Computed values

At the DFT-r2SCAN level, Ga2Sc6O (space group No. 225) (remark: doubtful: the average over energy may be far from the value at the Fermi level itself, and can even change the other way) shows an electronic density of states near the Fermi level (within about 0.2 eV) of 1.055 states/eV per atom.

At the PET-MAD-S 1.6 (machine-learned potential) level, Pb2HgSn3S6 (space group No. 162) shows an E_f of -0.4 eV per atom.

According to DFT-HSE06, ZrPSe (space group Immm) has an electronic density of states near the Fermi level (within about 0.2 eV) of 0.132 states/eV per atom.

At the DFT-r2SCAN level, AlGaSc (space group No. 187) shows a lattice parameter a of 4.355 Å, a length of lattice vector c of 3.234 Å, a ρ of 4.429 g/cm3 and an avg. NN distance rNN of 2.673 Å.

According to r2SCAN+D3(BJ), Ga2Si2O7 (space group C2/m) has a volume of 10 Å³ per atom.

At the PET-OMat-S (machine-learned potential) level, Ga5AlCo2Ti4 (space group No. 107) shows a polycrystalline shear wave velocity of 3.240 km/s and a θD from elastic constants of 439.8 K.

At the r2SCAN+D3(BJ) level, NbTaLu2O8 (space group No. 3) shows a static dielectric constant of 17.

At the DFT-PBEsol level, Zr2GeSnO8 (space group I-4) shows a volume of 11 Å³ per atom.

At the DFT-r2SCAN level, Cu3Au-type InPt3 (uniaxially strained by +2.4% along [001]) (remark: without LO-TO splitting) shows a maximum zone-center phonon frequency (no LO-TO splitting) of 180 cm-1.

According to DFT-r2SCAN, CuPtLa2 (space group No. 38) ((100)-plane biaxial strain: -3.6%) has a lattice parameter a of 4.773 Å, a b-axis length of 3.873 Å, a length of lattice vector c of 10.65 Å, a ρ of 9.049 g/cm3, an avg. NN distance rNN of 2.952 Å and a distance from copper to the closest atom in its first coordination shell of 2.908 Å.

According to Stillinger-Weber (force field), Cd3STe2 (space group No. 8) has a volume of 31 Å³ per atom.

According to PET-MAD-S 1.6 (machine-learned potential), wurtzite CdTe has a frequency of the lowest Γ-point optical mode (negative values denote imaginary frequencies) of 30.51 cm-1.